triclinic Cu<sub>20</sub>NbO<sub>12</sub>(AsO<sub>4</sub>)<sub>7</sub> (P1) by r2SCAN+U => largest site-resolved magnetic moment 0.70 μB, magnetic polarization J 0.00 T, min(E<sub>non</sub>-FM) − E<sub>FM</sub> -11 meV per magnetic atom